Calculated properties

## monoclinic ZrNiGeSi in Pm
DFT-PBEsol results
energy of formation: -0.46 eV/atom